With r²SCAN+rVV10, we obtain for monoclinic Cu2Ga2TeSe3 (space group C2) a lattice contribution to the thermal conductivity at room temperature, maximized over direction (Boltzmann equation, r2SCAN functional) of 8.19 W m⁻¹ K⁻¹.

With r2SCAN meta-GGA, we obtain for kesterite-type Ag2ZnGeS4 a lattice contribution to the thermal conductivity at room temperature, maximized over direction (Boltzmann equation, r2SCAN functional) of 0.81 W m⁻¹ K⁻¹, a directionally averaged lattice thermal conductivity κ_l at room temperature for a monoisotopic composition (Peierls–Boltzmann equation, r2SCAN) of 0.76 W m⁻¹ K⁻¹, a four-phonon contribution to the total scattering rate of heat-carrying phonons at room temperature (BTE, r2SCAN) of 31.7 %, a phonon mean free path at 50% cumulative lattice thermal conductivity at room temperature (BTE, r2SCAN) of 8.4 nm, a phononic thermal conductivity κ_ph parallel to the crystallographic a axis at room temperature from the BTE at the r2SCAN level of 0.81 W m⁻¹ K⁻¹ and a r2SCAN lattice thermal conductivity κ_L in the b direction at room temperature from the phonon Boltzmann equation of 0.81 W m⁻¹ K⁻¹.

Calculations on orthorhombic AgMg2GaSe4 (space group Pmn21) (temperature: 300) with r2SCAN meta-GGA yield a lattice contribution to the thermal conductivity at room temperature, maximized over direction (Boltzmann equation, r2SCAN functional) of 2.13 W m⁻¹ K⁻¹, a directionally averaged lattice thermal conductivity κ_l at room temperature for a monoisotopic composition (Peierls–Boltzmann equation, r2SCAN) of 2.01 W m⁻¹ K⁻¹, a four-phonon contribution to the total scattering rate of heat-carrying phonons at room temperature (BTE, r2SCAN) of 20.9 %, a phonon mean free path at 50% cumulative lattice thermal conductivity at room temperature (BTE, r2SCAN) of 93.5 nm, a phononic thermal conductivity κ_ph parallel to the crystallographic a axis at room temperature from the BTE at the r2SCAN level of 2.01 W m⁻¹ K⁻¹ and a r2SCAN lattice thermal conductivity κ_L in the b direction at room temperature from the phonon Boltzmann equation of 1.81 W m⁻¹ K⁻¹.

With r2SCAN meta-GGA, we obtain for rhombohedral In2(CN2)3 (space group R-3c) a lattice contribution to the thermal conductivity at room temperature, maximized over direction (Boltzmann equation, r2SCAN functional) of 6.59 W m⁻¹ K⁻¹.